rubidium hexachlorozirconate (Rb2ZrCl6) (space group P-3m1, No. 164) by r²SCAN => formation enthalpy -2.3 eV atom⁻¹
Ag2CdGeSeTe3 (space group Cm), +1% uniaxial strain along [100] by PBEsol => energy relative to the unstrained structure 0.354 meV per atom, uniaxial tensile stress (negative in compression) 0.382 GPa
NiCN2 (space group R-3m) by revPBE0 => net spin moment 0.0 Bohr magnetons per atom
CuPt2Y2 (space group Immm, No. 71) by r²SCAN => e-ph coupling constant 0.294, electron mean free path λ (300 K) 8.237 nm
Mg2NiGa3 (space group Pmm2) by HSE12+SOC (remark: doubtful: the k-mesh, or the interpolation on it, may be too coarse) => electronic density of states near the Fermi level (within about 0.2 eV) 0.282 states/eV per atom
Au3Hf2Rh (space group P4mm, No. 99), uniaxial [110] strain of -1% by r²SCAN (remark: without LO-TO splitting) => highest-frequency Γ mode without LO–TO splitting 168 cm^-1
NiO3Pt (space group R-3, No. 148) by PBEsol (remark: doubtful) => me* 2.73 m_e
CoCu2Ni (space group I-4m2, No. 119) by MACE-MPA-0 (machine-learned potential) => formation enthalpy 0.1 eV atom⁻¹